DFT results

TlBr3 (C2/m); r²SCAN+rVV10; electron mass within layers: 0.71 m_e; electron density of states mass: 0.64 m_e; effective density of conduction states at 300 K: 1.3e+19 per cm³; distance to the next conduction band: 0.43 eV; hole mass: 2.3 m_e; hole mass within layers: 3.5 m_e
KSnC2O4F (P21/c, #14); r²SCAN+rVV10; electron mass within layers: 2.8 m_e; electron density of states mass: 4.9 m_e; effective density of conduction states at 300 K: 2.7e+20 per cm³; distance to the next conduction band: 0.00 eV; hole mass: 2.3 m_e; hole mass within layers: 1.5 m_e